{"formula": "Mn₃FeRh₂", "sg": "P4/mmm", "xc": "SevenNet-0 (machine-learned potential)", "C44 [GPa]": 122.8, "VRH Poisson's ratio": 0.324, "polycrystalline longitudinal sound velocity [km s⁻¹]": 5.846, "polycrystalline transverse sound velocity [km s⁻¹]": 2.982, "ΘD (elastic) [K]": 428.3}
{"formula": "NbPt6Ga", "sg": "P4/mmm", "xc": "MACE-MPA-0 (machine-learned potential)", "C44 [GPa]": 88.44, "VRH Poisson's ratio": 0.345, "polycrystalline longitudinal sound velocity [km s⁻¹]": 4.391, "polycrystalline transverse sound velocity [km s⁻¹]": 2.138, "ΘD (elastic) [K]": 285.8}
{"formula": "Na₂AuCuTe₂", "sg": "P-6m2", "xc": "MACE-MPA-0 (machine-learned potential)", "C44 [GPa]": 5.18, "VRH Poisson's ratio": 0.344, "polycrystalline longitudinal sound velocity [km s⁻¹]": 2.974, "polycrystalline transverse sound velocity [km s⁻¹]": 1.449, "ΘD (elastic) [K]": 161.8}
{"formula": "BaRhIrAl₂", "sg": "I-4m2", "xc": "PET-OMat-S (machine-learned potential)", "C44 [GPa]": 37.61, "VRH Poisson's ratio": 0.230, "polycrystalline longitudinal sound velocity [km s⁻¹]": 3.866, "polycrystalline transverse sound velocity [km s⁻¹]": 2.290, "ΘD (elastic) [K]": 271.4}
{"formula": "Sr3SeO6", "sg": "R-3", "xc": "PET-OMat-S+D3(BJ) (machine-learned potential)", "C44 [GPa]": 35.36, "VRH Poisson's ratio": 0.350, "polycrystalline longitudinal sound velocity [km s⁻¹]": 5.497, "polycrystalline transverse sound velocity [km s⁻¹]": 2.642, "ΘD (elastic) [K]": 366.8}
{"formula": "SrPt₃Tl₂", "sg": "P6/mmm", "xc": "PET-MAD-S 1.6 (machine-learned potential)", "C44 [GPa]": 33.94, "VRH Poisson's ratio": 0.340, "polycrystalline longitudinal sound velocity [km s⁻¹]": 3.336, "polycrystalline transverse sound velocity [km s⁻¹]": 1.641, "ΘD (elastic) [K]": 196.4}
{"formula": "Ga7P2N4Sb", "sg": "R3m", "xc": "MACE-MPA-0 (machine-learned potential)", "C44 [GPa]": 7.79, "VRH Poisson's ratio": 0.319, "polycrystalline longitudinal sound velocity [km s⁻¹]": 3.753, "polycrystalline transverse sound velocity [km s⁻¹]": 1.935, "ΘD (elastic) [K]": 252.6}
{"formula": "Zr₂NiZn", "sg": "P4/mmm", "xc": "SevenNet-0 (machine-learned potential)", "C44 [GPa]": 33.18, "VRH Poisson's ratio": 0.432, "polycrystalline longitudinal sound velocity [km s⁻¹]": 4.624, "polycrystalline transverse sound velocity [km s⁻¹]": 1.601, "ΘD (elastic) [K]": 208.8}
{"formula": "Mo₈Pd", "sg": "I4/mmm", "xc": "EAM (force field)", "C44 [GPa]": 108.5, "VRH Poisson's ratio": 0.297, "polycrystalline longitudinal sound velocity [km s⁻¹]": 6.162, "polycrystalline transverse sound velocity [km s⁻¹]": 3.310, "ΘD (elastic) [K]": 439.2}
{"formula": "TlGeI₃", "sg": "R-3", "xc": "DFT-r2SCAN", "C44 [GPa]": 4.20}
{"formula": "In₂Ga₃As₂Sb₃", "sg": "R3m", "xc": "PET-OMAD-S (machine-learned potential)", "C44 [GPa]": 21.81, "VRH Poisson's ratio": 0.285, "Vickers hardness predicted by an empirical model [GPa]": 3.660, "polycrystalline longitudinal sound velocity [km s⁻¹]": 3.806, "polycrystalline transverse sound velocity [km s⁻¹]": 2.087, "ΘD (elastic) [K]": 226.9}
{"formula": "ordered Cd₀.₂Hg₀.₈S", "sg": "I-4", "xc": "DFT-PBEsol", "C44 [GPa]": 24.54, "VRH Poisson's ratio": 0.379, "polycrystalline longitudinal sound velocity [km s⁻¹]": 3.399, "polycrystalline transverse sound velocity [km s⁻¹]": 1.502, "ΘD (elastic) [K]": 172.1}
{"formula": "Pb₃CdTe₄", "sg": "P4/mmm", "xc": "DFT-PBEsol", "C44 [GPa]": 13.09, "VRH Poisson's ratio": 0.278, "polycrystalline longitudinal sound velocity [km s⁻¹]": 3.103, "polycrystalline transverse sound velocity [km s⁻¹]": 1.721, "ΘD (elastic) [K]": 179.9}
{"formula": "ordered Mg₀.₅Zn₀.₅Ag", "sg": "Fm-3m", "xc": "DFT-PBEsol", "C44 [GPa]": 60.84, "VRH Poisson's ratio": 0.362}
{"formula": "WRu₃Si₄", "sg": "R3", "xc": "SevenNet-l3i5 (machine-learned potential)", "C44 [GPa]": 52.29, "VRH Poisson's ratio": 0.340, "polycrystalline longitudinal sound velocity [km s⁻¹]": 5.270, "polycrystalline transverse sound velocity [km s⁻¹]": 2.596, "ΘD (elastic) [K]": 363.5}
{"formula": "CaPdAgZn", "sg": "R3m", "xc": "PET-MAD-S 1.6 (machine-learned potential)", "C44 [GPa]": 19.54, "VRH Poisson's ratio": 0.293, "polycrystalline longitudinal sound velocity [km s⁻¹]": 3.679, "polycrystalline transverse sound velocity [km s⁻¹]": 1.990, "ΘD (elastic) [K]": 240.8}
{"formula": "PdCuZnAl", "sg": "F-43m", "xc": "DFT-HSE06", "C44 [GPa]": 84.46, "VRH Poisson's ratio": 0.358}
{"formula": "NbZn2Al", "sg": "P4/mmm", "xc": "PET-OMAD-S (machine-learned potential)", "C44 [GPa]": 92.96, "VRH Poisson's ratio": 0.229, "polycrystalline longitudinal sound velocity [km s⁻¹]": 5.759, "polycrystalline transverse sound velocity [km s⁻¹]": 3.413, "ΘD (elastic) [K]": 458.4}
{"formula": "Cs₄TlI₅", "sg": "I4", "xc": "PET-OMat-S (machine-learned potential)", "C44 [GPa]": 2.07, "Γ-point frequency of the computational cell's topmost phonon branch [cm-1]": 64.00, "VRH Poisson's ratio": 0.297, "polycrystalline longitudinal sound velocity [km s⁻¹]": 1.830, "polycrystalline transverse sound velocity [km s⁻¹]": 0.983, "ΘD (elastic) [K]": 84.47}
{"formula": "BaSrAg₂Ga₂", "sg": "P-3m1", "xc": "MACE-MPA-0 (machine-learned potential)", "C44 [GPa]": 19.45, "VRH Poisson's ratio": 0.292, "polycrystalline longitudinal sound velocity [km s⁻¹]": 3.040, "polycrystalline transverse sound velocity [km s⁻¹]": 1.647, "ΘD (elastic) [K]": 179.7}
{"formula": "BaGa₃Al₄", "sg": "P4/mmm", "xc": "PET-OMat-S (machine-learned potential)", "C44 [GPa]": 46.92, "VRH Poisson's ratio": 0.238, "polycrystalline longitudinal sound velocity [km s⁻¹]": 4.767, "polycrystalline transverse sound velocity [km s⁻¹]": 2.794, "ΘD (elastic) [K]": 331.2}
{"formula": "TiRu₂P₂", "sg": "I4/mmm", "xc": "PET-MAD-S 1.6 (machine-learned potential)", "C44 [GPa]": 64.28, "VRH Poisson's ratio": 0.298, "polycrystalline longitudinal sound velocity [km s⁻¹]": 6.612, "polycrystalline transverse sound velocity [km s⁻¹]": 3.546, "ΘD (elastic) [K]": 488.0}
{"formula": "AlMo₄", "sg": "I4/m", "xc": "EAM (force field)", "C44 [GPa]": 80.93, "VRH Poisson's ratio": 0.293, "polycrystalline longitudinal sound velocity [km s⁻¹]": 5.883, "polycrystalline transverse sound velocity [km s⁻¹]": 3.184, "ΘD (elastic) [K]": 419.9}
{"formula": "Be₂Zn₃Se₄Te", "sg": "R3m", "xc": "SevenNet-0 (machine-learned potential)", "C44 [GPa]": 21.80, "VRH Poisson's ratio": 0.331, "polycrystalline longitudinal sound velocity [km s⁻¹]": 4.409, "polycrystalline transverse sound velocity [km s⁻¹]": 2.216, "ΘD (elastic) [K]": 263.2}